interface between a-Al0.6Ge0.4O1.7 and GaN / r2SCAN (remark: a learned potential made the glass) / ρ (insulator): 3.27 g/cm3 / optical dielectric constant of the insulator: 2.61
interface between a-AlO1.09N0.27 and GaN / r2SCAN (remark: a learned potential made the glass) / ρ (insulator): 2.88 g/cm3 / optical dielectric constant of the insulator: 2.95
amorphous Be0.9In0.1O1.05 on 4H-SiC / r2SCAN (remark: a learned potential made the glass) / ρ (insulator): 3.16 g/cm3 / optical dielectric constant of the insulator: 2.86
amorphous Al0.5Sc0.5O1.29N0.14 on 4H-SiC / r2SCAN (remark: a learned potential made the glass) / ρ (insulator): 3.25 g/cm3 / optical dielectric constant of the insulator: 3.54
interface between a-Al0.8Mg0.2O0.85N0.37 and 4H-SiC / r2SCAN (remark: a learned potential made the glass) / ρ (insulator): 2.83 g/cm3 / optical dielectric constant of the insulator: 3.10
interface between a-Al0.5Si0.5O1.07N0.46 and GaN / r2SCAN (remark: a learned potential made the glass) / ρ (insulator): 2.55 g/cm3 / optical dielectric constant of the insulator: 2.74
interface between a-Mg0.7Ta0.3O1.45 and GaN / r2SCAN (remark: a learned potential made the glass) / ρ (insulator): 5.20 g/cm3 / optical dielectric constant of the insulator: 3.30
interface between a-P0.5Y0.5O1.45N0.36 and 4H-SiC / r2SCAN (remark: a learned potential made the glass) / ρ (insulator): 3.73 g/cm3 / optical dielectric constant of the insulator: 3.14
interface between a-Zr0.7Si0.3O2 and 4H-SiC / r2SCAN (remark: a learned potential made the glass) / ρ (insulator): 4.33 g/cm3 / optical dielectric constant of the insulator: 3.73
interface between a-Y0.6La0.4O1.5 and GaN / r2SCAN (remark: a learned potential made the glass) / ρ (insulator): 5.32 g/cm3 / optical dielectric constant of the insulator: 3.90
interface between a-Nb0.7Ti0.3O2.35 and 4H-SiC / r2SCAN (remark: a learned potential made the glass) / ρ (insulator): 3.11 g/cm3 / optical dielectric constant of the insulator: 3.55
interface between a-Nd0.8Sc0.2O1.09N0.27 and GaN / r2SCAN (remark: a learned potential made the glass) / ρ (insulator): 5.98 g/cm3 / optical dielectric constant of the insulator: 4.62
amorphous Si0.7Y0.3O1.85 on GaN / r2SCAN (remark: a learned potential made the glass) / ρ (insulator): 3.13 g/cm3 / optical dielectric constant of the insulator: 2.60
amorphous Si0.6Ba0.4O1.6 on GaN / r2SCAN (remark: a learned potential made the glass) / ρ (insulator): 3.67 g/cm3 / optical dielectric constant of the insulator: 2.57
interface between a-Al0.5Ta0.5O1.71N0.19 and 4H-SiC / r2SCAN (remark: a learned potential made the glass) / ρ (insulator): 5.73 g/cm3 / optical dielectric constant of the insulator: 3.68
amorphous B0.8Ba0.2O1.02N0.25 on 4H-SiC / r2SCAN (remark: a learned potential made the glass) / ρ (insulator): 2.77 g/cm3 / optical dielectric constant of the insulator: 2.46